First-principles data

BiSn2Pt9 (#123), neutral vacancy on the tin sublattice, vs. pure elements, 24 atoms/cell
functional: DFT (PBEsol)
E_form: 2.10 eV

FeNbScSi2 (#12)
functional: v2-sregTM
calculated bandgap: 0.00 eV

TaNO (I41md)
functional: HSE06 hybrid DFT
calculated maximum gap around the Fermi energy: 2.643 eV
calculated highest occupied to lowest unoccupied eigenvalue gap: 2.643 eV
measured: TaNO (P21/c): band gap 2.5 eV (approximate value)

weissbergite (TlSbS2) (P-1), (001) surface, 11.2 Å film
functional: v2-sregTM
electron affinity χ: 3.52 eV